{"formula": "InSn", "sg": "P4/mmm, tetragonal", "case": "periodic 1/1 multilayer", "xc": "PET-OMat-S (machine-learned potential)", "bulk modulus B [GPa]": 42}
{"formula": "GeS4Sc6Si", "sg": "Pmmn, orthorhombic", "case": "periodic 2/2 multilayer", "xc": "SevenNet-0 (machine-learned potential)", "bulk modulus B [GPa]": 83}
{"formula": "GaGeSiY", "sg": "P4/mmm, tetragonal", "case": "periodic 1/1 multilayer", "xc": "HSE06 hybrid DFT", "bulk modulus B [GPa]": 81}
{"formula": "Al2Be8CoIr", "sg": "P-4m2, tetragonal", "case": "periodic 1/1 multilayer", "xc": "DFT (PBEsol)", "bulk modulus B [GPa]": 174}